DFT results

PET-OMat-S+D3(BJ) (machine-learned potential) gives a neutral Cs vacancy in CsBC4N4 (I41/a) (40-atom cell, from the pure elements) a ΔE_f of 4.3 eV. r2SCAN+SOC gives a neutral aluminum-on-niobium antisite (Al(Nb)) (next to 1 Al, 3 Nb and 12 V) in trigonal Nb-V-Al compound Nb3V8Al (P3m1, no. 156) (vs. pure elements, 36 atoms/cell) (remark: doubtful: it includes the strain energy of another functional's geometry) a ΔE_f of 0.4 eV. PET-OMat-S (machine-learned potential) gives the neutral gallium vacancy (V(Ga)) (4-fold site) in tetragonal Ca-Pd-Ga-Sn compound Ca2Pd4Ga3Sn (P-4m2, no. 115) (vs. pure elements, 30 atoms/cell) a ΔE_f of 1.0 eV. r2SCAN+D3(BJ)-ATM predicts that the neutral rhodium vacancy (V(Rh)) in tetragonal La-Hf-Rh compound LaHfRh2 (P4/mmm, no. 123) (vs. pure elements, 32 atoms/cell) has a ΔE_f of 2.0 eV. PBEsol predicts that a neutral Nb-on-Ag antisite in Nb3Mo3AgAl (R3) (32-atom cell, from the pure elements) has a ΔE_f of -1.1 eV. PET-OMat-S (machine-learned potential) gives a neutral niobium-on-titanium antisite (Nb(Ti)) in cubic Ti-Nb-V-Sn compound TiNbVSn (F-43m, no. 216) (vs. pure elements, 32 atoms/cell) a ΔE_f of 0.8 eV. MACE-MPA-0 (machine-learned potential) gives the neutral aluminum vacancy (V(Al)) (site 3 of 4) in monoclinic In2Al2N3As (Pm, no. 6) (vs. pure elements, 32 atoms/cell) a ΔE_f of 6.2 eV. HSE06 gives a neutral yttrium-on-tin antisite (Y(Sn)) in cubic Y-Al-Sn compound YAl4Sn (F-43m, no. 216) (vs. pure elements, 48 atoms/cell) (remark: doubtful: it includes the strain energy of another functional's geometry) a ΔE_f of -2.5 eV. MACE-MPA-0 (machine-learned potential) predicts that a neutral Zn vacancy (5-fold site) in Ca2Zn3GaGe4 (P-4m2) (30-atom cell, from the pure elements) has a ΔE_f of 0.1 eV. r2SCAN+SOC predicts that the neutral selenium vacancy (V(Se)) (site 4 of 4) in monoclinic ordered Mg0.2Zn0.8Se0.8Te0.2 (Cm, no. 8) (vs. pure elements, 30 atoms/cell) (remark: doubtful: it includes the strain energy of another functional's geometry) has a ΔE_f of 4.0 eV. r2SCAN predicts that a neutral W vacancy in Ti2W2N3 (I4/mmm) (35-atom cell, from the pure elements) has a ΔE_f of 0.6 eV. SCAN predicts that a neutral native oxygen interstitial (O(i)) in B-tantalum pentoxide (in the tantalum-rich limit, using a cell of 28 atoms) (remark: doubtful: it includes the strain energy of another functional's geometry) has a ΔE_f of 6.1 eV. r2SCAN gives a neutral scandium-on-aluminum antisite (Sc(Al)) (site 1 of 2) in orthorhombic ordered Sc0.4In0.2Al0.4N (Imm2, no. 44) (vs. pure elements, 50 atoms/cell) a ΔE_f of -1.5 eV. LDA predicts that a neutral Sc-on-La antisite (site 2 of 2) in La3Y12Sc (P4/mmm) (32-atom cell, from the pure elements) (remark: doubtful: it includes the strain energy of another functional's geometry) has a ΔE_f of 0.5 eV. LDA gives the neutral titanium vacancy (V(Ti)) in rhombohedral TiNb3C2N2 (R3m, no. 160) (vs. pure elements, 32 atoms/cell) (remark: doubtful: it includes the strain energy of another functional's geometry) a ΔE_f of 5.5 eV. HSE06 predicts that the neutral cobalt vacancy (V(Co)) (16-fold site) in cubic Nb-Co compound NbCo5 (F-43m, no. 216) (in the niobium-rich limit, using a cell of 24 atoms) (remark: doubtful: it includes the strain energy of another functional's geometry) has a ΔE_f of 1.8 eV.